Simulation summary

According to r2SCAN+D3(BJ), C26H10N4 (P-1) (under an applied pressure of 4 GPa) has a softest optical mode frequency at q = 0 (negative if unstable) of 58.20 cm-1. According to r2SCAN meta-GGA, fluorite AmO2 (+2.25% (001) biaxial strain, out-of-plane dimension fixed) has a softest optical mode frequency at q = 0 (negative if unstable) of 310.3 cm-1. According to EAM (force field), Zr3Pd2Cu intermetallic (Cmmm) (remark: doubtful: it relaxed to a cell whose proportions differ from the given one's by over 8%) has a softest optical mode frequency at q = 0 (negative if unstable) of 29.51 cm-1. According to SevenNet-0 (machine-learned potential), the praseodymium zinc silicide Pr2ZnSi (P4/mmm) has a softest optical mode frequency at q = 0 (negative if unstable) of 47.60 cm-1. According to r2SCAN meta-GGA, the scandium oxide Sc2O3 (Pbca) has a softest optical mode frequency at q = 0 (negative if unstable) of 88.36 cm-1, a mean high-frequency relative permittivity of 4.489 and a zero-frequency electronic refractive index (directional average) of 2.119. In experiments on Sc2O3 (Ia-3), the electronic permittivity is 3.96 (square of refractive index) and the refractive index is 1.88 (at 550 nm). At the PET-MAD-S 1.6 (machine-learned potential) level, Ru2AgSn4 intermetallic (R-3m) shows a softest optical mode frequency at q = 0 (negative if unstable) of 70.40 cm-1. At the SevenNet-l3i5 (machine-learned potential) level, Zr3Fe2Cu intermetallic (P4/mmm) shows a softest optical mode frequency at q = 0 (negative if unstable) of 58.52 cm-1. At the DFT (PBEsol) level, Ta7Co intermetallic (Pm-3) shows a softest optical mode frequency at q = 0 (negative if unstable) of 84.08 cm-1. According to DFT (PBEsol), the strontium calcium bismuth selenide Sr2Ca2Bi2Se (I4/mmm) has a softest optical mode frequency at q = 0 (negative if unstable) of 29.06 cm-1. According to PET-MAD-S 1.6 (machine-learned potential), Pt7Pd intermetallic (Fm-3m) has a softest optical mode frequency at q = 0 (negative if unstable) of 91.55 cm-1. At the MACE-MPA-0 (machine-learned potential) level, Zr2Rh4CoNi intermetallic (Cmmm) shows a softest optical mode frequency at q = 0 (negative if unstable) of 72.47 cm-1. At the rVV10 level, ZrSn2S6 (R-3) shows a softest optical mode frequency at q = 0 (negative if unstable) of -44.21 cm-1. At the PET-MAD-S 1.6 (machine-learned potential) level, the silver palladium oxide Ag2PdO2 (Immm) ((010) plane strained biaxially by +2%) shows a softest optical mode frequency at q = 0 (negative if unstable) of 41.97 cm-1. According to DFT (PBEsol), Sr2AuAl intermetallic (Amm2) has a softest optical mode frequency at q = 0 (negative if unstable) of 58.09 cm-1. According to MACE-MPA-0 (machine-learned potential), Co2PtNi9 intermetallic (P4/mmm) has a softest optical mode frequency at q = 0 (negative if unstable) of 92.61 cm-1. At the DFT (PBEsol) level, ferroelectric LiTaO3 shows a softest optical mode frequency at q = 0 (negative if unstable) of 140.7 cm-1, a mean high-frequency relative permittivity of 5.187, a zero-frequency electronic refractive index (directional average) of 2.278 and an optical anisotropy Δn (n_e − n_o) of 0.032. In the lab, LiTaO3 (R3c) shows an electronic permittivity of 4.497 (single crystal, in the basal plane, 300 K, polarized infrared reflectivity), a refractive index of 2.176 (trigonal, at 633 nm) and a size of the birefringence of 0.006 (single crystal, at 589 nm). At the DFT (PBEsol) level, CaSO4 (I41/a) (on the lattice of CaSeO4) shows a softest optical mode frequency at q = 0 (negative if unstable) of 111.0 cm-1, a mean high-frequency relative permittivity of 2.919, a zero-frequency electronic refractive index (directional average) of 1.708 and an optical anisotropy Δn (n_e − n_o) of -0.016. Experimentally, unstrained CaSO4 (anhydrite, Cmcm) has an electronic permittivity of 2.5 (polycrystal, optical frequencies), a refractive index of 1.575 (at 589 nm, single listed index) and a size of the birefringence of 0.044 (at 589 nm, gamma minus alpha). According to r2SCAN meta-GGA, LiNbIrAl intermetallic (F-43m) has a softest optical mode frequency at q = 0 (negative if unstable) of 191.8 cm-1. At the DFT (PBEsol) level, CaSbO3 (C2/m) shows a softest optical mode frequency at q = 0 (negative if unstable) of 16.12 cm-1, a mean high-frequency relative permittivity of 5.993 and a zero-frequency electronic refractive index (directional average) of 2.448. According to MACE-MPA-0 (machine-learned potential), Al5P2As2Sb (C2) has a softest optical mode frequency at q = 0 (negative if unstable) of 105.4 cm-1. At the DFT (PBEsol) level, Mg5HgS4Te2 (P3m1) shows a softest optical mode frequency at q = 0 (negative if unstable) of 21.91 cm-1. At the PET-OMat-S (machine-learned potential) level, Zr6AgZn intermetallic (Pm-3) shows a softest optical mode frequency at q = 0 (negative if unstable) of 95.50 cm-1. According to PET-OMat-S (machine-learned potential), CoNiGe2Si2 (R3m) has a softest optical mode frequency at q = 0 (negative if unstable) of 83.27 cm-1. According to MACE-MPA-0 (machine-learned potential), Sn3Si3C4Ge2 (Cm) has a softest optical mode frequency at q = 0 (negative if unstable) of 72.47 cm-1.